DFT results

Task: estimate the RPBE on r²SCAN geometries result for W on Cu's site at the top of the slip by 1/2[1-10] on (110) in Cu (Fm-3m) (remark: not checked against measurements).
Answer: segregation energy at the site closest to the fault plane (negative = bound) 0.201 eV and E<sub>seg</sub> at the most stable site near the fault, negative for binding -0.053 eV